Calculated properties

[PBEsol] Si(111), with one OH on each top Si atom, band of the antisymmetric Si-C stretch of CH3 bonded to Si (mixed with the rock of CH3 bonded to Si; 2 modes per cell) at the reacting site after the step O-H* + SiMe3(NMe2) → O-SiMe3* + HNMe2, 1.2 nm² cell (remark: not checked against measurements; an idealized termination; the product may have lower forms): IR band intensity per simulation cell (electric field along the surface normal) = 0.1 km/mol
[rev-vdW-DF2] α-cristobalite SiO2(101) with 2.4 OSiMe3 and 2.4 OH per nm², band of the antisymmetric Si-C stretch of CH3 bonded to Si (mixed with the rock of CH3 bonded to Si; motion of the slab's own bonds; one mode per cell) at the reacting site before the step O-H* + HfCl4 → O-HfCl3* + HCl, 1.6 nm² cell (remark: not checked against measurements; one of several forms of this termination; less sure, as it couples to atoms that were held): IR band intensity per simulation cell (electric field along the surface normal) = 2.1 km/mol
[rev-vdW-DF2] clean Mo(110) surface, band of the rock of CH3 bonded to C (mixed with the bend of CH bonded to two C and N; the 4th highest in wavenumber of 8 such; 2 modes per cell) at the reacting site after the step SiH3(NiPr2) → SiH3* + NiPr2*, cell area 1.1 nm² (remark: not checked against measurements; the product may have lower forms): IR band intensity per simulation cell (electric field along the surface normal) = 0.3 km/mol